monoclinic InB3O6 in C2 by r²SCAN -> shear modulus 22 GPa, Young's modulus 61 GPa
tetragonal SmCu2Ga2 in I4/mmm by r²SCAN -> shear modulus 39 GPa, Young's modulus 103 GPa
VW7(P2O7)8 in P-1 by r2SCAN+U -> shear modulus 46 GPa, Young's modulus 110 GPa
YZr5 in P-62m by r²SCAN -> shear modulus 42 GPa, Young's modulus 108 GPa
orthorhombic BaAg3Te3 in Immm by r2SCAN+rVV10 -> shear modulus 10 GPa, Young's modulus 27 GPa
hexagonal Mo2Ga2C in P63/mmc by GGA-PBEsol -> shear modulus 92 GPa, Young's modulus 233 GPa
orthorhombic BiSc7S5 in Cmcm by r2SCAN+rVV10 -> shear modulus 47 GPa, Young's modulus 122 GPa
triclinic NiSnF4 in P-1 by r2SCAN+U -> shear modulus 32 GPa, Young's modulus 74 GPa
orthorhombic Tl2ErCl5 in Pnma by r2SCAN+rVV10 -> shear modulus 12 GPa, Young's modulus 31 GPa
orthorhombic Ir2Si in Pnma by r²SCAN -> shear modulus 118 GPa, Young's modulus 314 GPa
Cd31WSe32 in Pm-3m by r²SCAN -> shear modulus 33 GPa, Young's modulus 84 GPa
orthorhombic LaAuTe2 in Pbcm by r²SCAN -> shear modulus 19 GPa, Young's modulus 51 GPa
tetragonal LaPt2Zn4 in P42/mnm by r²SCAN -> shear modulus 27 GPa, Young's modulus 74 GPa
perovskite YCrO3 by r2SCAN+rVV10 -> shear modulus 107 GPa, Young's modulus 275 GPa
DyRhBi in P-62m by r²SCAN -> shear modulus 44 GPa, Young's modulus 116 GPa
cubic Nb in Im-3m by r²SCAN -> shear modulus 24 GPa, Young's modulus 70 GPa; vs experiment: shear modulus 38.25 GPa (polycrystal, averaged literature data, extrapolated to 0 K with empirical linear temperature law), Young's modulus 103 GPa (wire)
orthorhombic Pd2Al in Pnma by r²SCAN -> shear modulus 57 GPa, Young's modulus 154 GPa
CaPb2 in I41/amd by r2SCAN+rVV10 -> shear modulus 18 GPa, Young's modulus 47 GPa
RbSm2CuSe4 in Cmcm by r²SCAN -> shear modulus 27 GPa, Young's modulus 67 GPa
hexagonal BaCu2Zn3 in P6/mmm by r2SCAN+rVV10 -> shear modulus 25 GPa, Young's modulus 67 GPa
trigonal CuScS2 in P3m1 by GGA-PBEsol -> shear modulus 41 GPa, Young's modulus 108 GPa
Cu3SI in Pnma by r2SCAN+rVV10 -> shear modulus 21 GPa, Young's modulus 57 GPa
rhombohedral Li2MnI6 in R-3 by r2SCAN+rVV10 -> shear modulus 9 GPa, Young's modulus 23 GPa
monoclinic Sc5O2 in C2/m by r2SCAN+rVV10 -> shear modulus 38 GPa, Young's modulus 101 GPa